| Crystal | Symmetry | Case | Theory | Result |
|---|---|---|---|---|
| (110)-oriented Al$_{2}$Hf surface | Fd$\bar{3}$m | - | r²SCAN | γ$_{surf}$ 1.80 J m-2 |
| Sr7LaCu4V4O24 | P-43m | - | r²SCAN | E$_{f}$ -2.48 eV per atom |
| Re$_{4}$V$_{3}$N$_{6}$ | P$\bar{6}$m2 | - | r²SCAN | mean atomic volume 9.8 A^3/atom |
| ZrSi | I41/amd | elements: metals | r²SCAN | formation energy of the most stable exchange antisite pair 5.45 eV |
| NbHfO4 | #2 | - | r²SCAN | mean atomic volume 11.3 A^3/atom |
| TiTcSi | P-62m | (11-21) surface | r²SCAN | γ$_{surf}$ 2.59 J m-2 |
| NbO$_{2}$Cl (niobium dioxide chloride) | P4/n | (110)-oriented surface | r²SCAN | γ$_{surf}$ 0.17 J m-2 |
| SnPtRb$_{2}$Se$_{4}$ | I4/mcm | - | r²SCAN+rVV10 | shear modulus μ 14 GPa; E 37 GPa |